PbMnTiO4 [I4mm, tetragonal] / LDA+U (remark: doubtful) / N(E) within ~0.2 eV of E_F 0.340 states/eV per atom / spin polarisation in the vicinity of the Fermi level -56.13 %
MoTe2, 2D sheet, ε = +6% along the shortest lattice translation, zero transverse strain / PBE (remark: doubtful) / N(E) within ~0.2 eV of E_F 0.161 states/eV per atom
D023 ZrAl3 [I4/mmm, tetragonal], (001)-plane biaxial strain: +4.5%, cell clamped out of plane / r²SCAN / N(E) within ~0.2 eV of E_F 0.294 states/eV per atom / energy relative to the unstrained structure 56.46 meV per atom / average in-plane stress (tensile positive) 10.46 GPa
Pt3Cd3Sn2 [Pm, monoclinic], +3% strain along [001], no Poisson relaxation / PBE / N(E) within ~0.2 eV of E_F 0.371 states/eV per atom / energy relative to the unstrained structure 4.752 meV per atom / tension-positive uniaxial stress 2.273 GPa
Co5Ni [P2/m, monoclinic], (001)-plane biaxial strain: +0.75% / WC / N(E) within ~0.2 eV of E_F 1.097 states/eV per atom / spin polarisation in the vicinity of the Fermi level -72.07 % / maximum atom-resolved spin moment 1.710 μB
Y3Ir2Ga2Sb2 [C2/m, monoclinic], +1.5% axial strain in the [001] direction / PBE / N(E) within ~0.2 eV of E_F 0.440 states/eV per atom
C54-TiSi2, (001)-plane biaxial strain: +3.6% / PBEsol / N(E) within ~0.2 eV of E_F 0.358 states/eV per atom / energy relative to the unstrained structure 34.84 meV per atom / average in-plane stress (tensile positive) 10.45 GPa
VNiSi [F-43m, cubic] / r²SCAN / N(E) within ~0.2 eV of E_F 1.109 states/eV per atom / avg. Fermi velocity v_F 1.522 10⁵ m/s / spin polarisation in the vicinity of the Fermi level 95.05 % / maximum atom-resolved spin moment 0.909 μB
LiCuSi2 [Cmcm] / PBEsol / N(E) within ~0.2 eV of E_F 0.207 states/eV per atom
Co3Sn3Si [Cm, monoclinic], (001)-plane biaxial strain: +2% / r²SCAN / N(E) within ~0.2 eV of E_F 0.569 states/eV per atom / energy relative to the unstrained structure 7.017 meV per atom / average in-plane stress (tensile positive) 3.220 GPa
Mn2NiCuSb2 [R3m, rhombohedral] / r²SCAN / N(E) within ~0.2 eV of E_F 0.189 states/eV per atom / spin polarisation in the vicinity of the Fermi level 67.51 % / maximum atom-resolved spin moment 4.143 μB
Ni3Fe [R-3m, rhombohedral], (0001)-plane biaxial strain: +2% / PBE / N(E) within ~0.2 eV of E_F 1.223 states/eV per atom / avg. Fermi velocity v_F 2.658 10⁵ m/s / spin polarisation in the vicinity of the Fermi level -70.27 % / maximum atom-resolved spin moment 2.538 μB [lab value: unstrained Ni3Fe (Cu3Au type, Pm-3m): ordered moment 2.97 μB (for Fe, ordered, neutron diffraction)]
TaRuIrCo [Pmmm, orthorhombic], (100)-plane biaxial strain: -1% / PBEsol / N(E) within ~0.2 eV of E_F 0.797 states/eV per atom / avg. Fermi velocity v_F 4.144 10⁵ m/s / energy relative to the unstrained structure 3.674 meV per atom / average in-plane stress (tensile positive) -4.424 GPa
ordered Ge2.5Si1.5C [R3m, rhombohedral], (0001)-plane biaxial strain: +3%, cell clamped out of plane / PBE / N(E) within ~0.2 eV of E_F 0.083 states/eV per atom
Ag2CuSn [P21/m, monoclinic], (001)-plane biaxial strain: +3%, cell clamped out of plane / revPBE / N(E) within ~0.2 eV of E_F 0.264 states/eV per atom
WNbC2 [Pmm2, orthorhombic] / LDA / N(E) within ~0.2 eV of E_F 0.607 states/eV per atom / avg. Fermi velocity v_F 3.725 10⁵ m/s
Pd3Ni3Si2 [Pmmm] / LDA (remark: doubtful) / N(E) within ~0.2 eV of E_F 0.382 states/eV per atom
Cu2MnSn [Ama2], +1% uniaxial strain along [100] / PBEsol (remark: not the ground state) / N(E) within ~0.2 eV of E_F 0.703 states/eV per atom / spin polarisation in the vicinity of the Fermi level -31.09 % / maximum atom-resolved spin moment 2.681 μB / energy relative to the unstrained structure 0.754 meV per atom / tension-positive uniaxial stress 1.532 GPa [lab value: unstrained Cu2MnSn (Heusler, Fm-3m): ordered moment 4.1 μB (for Mn)]
hcp Y, P = 4.5 GPa / revPBE / N(E) within ~0.2 eV of E_F 1.840 states/eV per atom
Cu3Se2 [Cmm2, orthorhombic], (001)-plane biaxial strain: -3.6%, cell clamped out of plane / vdW-DF-C09 / N(E) within ~0.2 eV of E_F 0.764 states/eV per atom / energy relative to the unstrained structure 23.19 meV per atom / average in-plane stress (tensile positive) -6.606 GPa
SrCu4As2 [R-3m, rhombohedral], (0001)-plane biaxial strain: -3%, cell clamped out of plane / PBEsol / N(E) within ~0.2 eV of E_F 0.280 states/eV per atom / energy relative to the unstrained structure 26.13 meV per atom / average in-plane stress (tensile positive) -8.862 GPa
Pd5CuSn2 [Pmm2, orthorhombic] / r2SCAN+rVV10 / N(E) within ~0.2 eV of E_F 0.378 states/eV per atom
MoReS2Se2 [Cm, monoclinic], (100)-plane biaxial strain: +1.6% / LDA (VWN) / N(E) within ~0.2 eV of E_F 0.464 states/eV per atom
ZrTaS3Te [P3m1] / LDA / N(E) within ~0.2 eV of E_F 0.780 states/eV per atom